DFT results

| compound | space group | system | method | result |
|---|---|---|---|---|
| CuWBa₂O₆ | I4/mmm, #139 | - | r2SCAN meta-GGA | volumetric mass density 7.592 g cm⁻³; mean nearest-neighbor separation 2.108 angstrom; a 5.556 angstrom; unit-cell edge length c 8.759 angstrom; average of the 4 shortest interatomic distances from the Cu site 1.991 angstrom |
| InPdSr | Pnma, #62 | - | GGA-PBEsol | B_0 61 GPa |
| ilmenite-type VCuO₃ | R3̄, #148 | +4.5% uniaxial strain along [0001], other dimensions held | DFT-LDA | calculated band gap 0.70 eV |
| ordered Sn₀.₃₇₅Ge₀.₂₅Si₀.₃₇₅ | P3m1, #156 | - | GFN1-xTB (tight binding) | mean atomic volume 26.3 Å^3/atom |
| LiCaBN2 | I-4m2 | - | HSE06 hybrid DFT | mean atomic volume 16.1 Å^3/atom |
| VNaCs₂ClF₅ | I4mm, #107 | - | GGA-PBEsol | mean atomic volume 18.8 Å^3/atom |
| CoVSi | R3̄m, #166 | - | HSE06 hybrid DFT | elastic constant C13 145.5 GPa; elastic constant C33 321.0 GPa; elastic constant C44 115.5 GPa; Poisson's ratio (Voigt–Reuss–Hill average) 0.299; longitudinal sound speed in the polycrystalline material 7.517 km s⁻¹; v_t (polycrystal) 4.026 km s⁻¹ |
| Mn2Co4AlGe | P4/mmm | +3% uniaxial strain along [001] | r2SCAN+rVV10 | electronic density of states near the Fermi level (within about 0.2 eV) 0.465 states/eV per atom; degree of spin polarisation around E_F 56.15 %; largest single-site spin moment (m_max) 3.116 μ_B |
| Y2MnNi4P3 | P-4m2 | - | HSE06 hybrid DFT | calculated band gap 0.00 eV |
| In₅AuSc | P4/mmm, #123 | - | r2SCAN meta-GGA | ΔE_f -0.28 eV per atom |
| MnCo4Ge6 | I-42m | - | r2SCAN meta-GGA | magnetic moment per atom 0.46 Bohr magnetons per atom |
| AlIn₂SbAs₂ | P3̄m1, #164 | - | GGA-PBEsol | ΔE_f -0.08 eV per atom |